{"compound": "InGaZnO4 (amorphous, quench rate = 270 K/ps)", "system": "In atom (neighbours O at 2.13, 2.14, 2.14, 2.15, 2.39 and 2.57 Å; nearest metal Ga at 3.00 Å; 4.71 Å from the defect) at an O vacancy (charge +1; the missing O was bonded to 1 Ga and 2 Zn; nearest metals Ga at 1.6 Å, Zn at 2.0 Å, Zn at 2.4 Å, Ga at 2.7 Å and Ga at 2.7 Å)", "method": "HSE06 on r²SCAN geometries", "remark": "a learned potential made the glass; this form is never the stable one in HSE06", "s-orbital spin population in the atom's PAW sphere [electrons]": 0.002, "np↑ − np↓ within the atomic PAW sphere [electrons]": 0.001, "d-orbital spin population in the atom's PAW sphere [electrons]": 0.000}